Simulation summary

r2SCAN+rVV10 predicts that a neutral P atom on Sb's site in clean GaSb(110) (1.58 nm² cell) has a top-layer P Bader charge of -0.80 e, a net Bader charge on the P atom in the second atomic layer of -0.88 e, a third-layer P Bader charge of -0.86 e, a q(P), Bader, 4th atomic layer of -0.86 e and a P Bader charge, sixth atomic layer of -0.86 e.
r2SCAN+rVV10 gives a neutral P atom on N's site in AlN(000-1) surface with hydrogen adatoms (0.75 ML H coverage, 1.00 nm² surface cell) (remark: includes a rearrangement of the surface) a Bader charge of the P atom (in the top atomic layer (a covered site)) of -1.10 e, a Bader charge of the P atom (in the top atomic layer (a threefold site)) of -2.25 e, a third-layer P Bader charge of -2.35 e and a Bader charge of the P atom in the fifth atomic layer of -2.35 e.